First-principles data

r²SCAN run on InP (F-43m), Ni on In's site at the P core of the 90° Shockley partial, Burgers vector 1/6⟨112⟩, line along ⟨110⟩, glide plane (111), core structure: glide set, with the double-period reconstruction, one defect per 16.7 Å of line finished: dNN(Ni) at the dislocation core, q = -1 = 2.26 Å, q_Löwdin(Ni) at the dislocation core, defect charge q = -1 = 0.80 e, local magnetic moment of Ni at the dislocation core, charge state -1 (Hirshfeld partitioning) = 1.19 μB, lowest-energy site to core center distance (q = -1) = 2.5 Å, excess Voronoi volume of its most stable site in the clean dislocation core, for charge state -1 = -0.1 %
PBEsol run on tantalum metal (Im-3m), substitutional Ni on the Ta site at the 1/2⟨111⟩ 71° mixed dislocation, 1/2⟨111⟩(110) slip system, dislocation line along ⟨111⟩, one defect every 8.5 Å along the dislocation finished: dNN(Ni) in the bulk = 2.79 Å, Lowdin charge of Ni, bulk = 0.50 e
r²SCAN run on an extra Ni atom in amorphous La2O3, charge 0, mean over cells' lowest sites (remark: this method missed its lab check; a learned potential made the glass; charge or spin leaves the guest in some cells) finished: minimum interatomic distance to Ni = 1.85 Å
r²SCAN run on an extra Ni atom in amorphous WO3, charge +2, mean over cells' lowest sites (remark: this method missed its lab check; a learned potential made the glass) finished: minimum interatomic distance to Ni = 1.92 Å
r²SCAN run on gallium(III) phosphide (F-43m), interstitial Ni at the P-core 90° Lomer dislocation, Burgers vector 1/2⟨110⟩, line along ⟨110⟩, glide plane (001), core structure: 5/7 ring, one defect per 15.4 Å of line (remark: the crystal between the cell's cores is strongly sheared) finished: distance between nickel and its closest atom in the bulk, charge 0 = 2.26 Å, Löwdin charge of Ni in the bulk, charge state 0 = 0.52 e, relaxation volume in the bulk, charge state 0 = 6.0 Å³
r²SCAN run on added Ni atom in a-Zn2SiO4, for q = 0, averaged over cells with only the lowest-energy site of each counted (remark: this method missed its lab check; a learned potential made the glass; charge or spin leaves the guest in some cells) finished: minimum interatomic distance to Ni = 1.84 Å
r²SCAN run on interstitial Ni in porous organosilicate glass (SiCOH) (methyl:Si ratio 2:3), for q = +2, averaged over cells with only the lowest-energy site of each counted (remark: this method missed its lab check; the glass is a bond-switching model) finished: minimum interatomic distance to Ni = 2.01 Å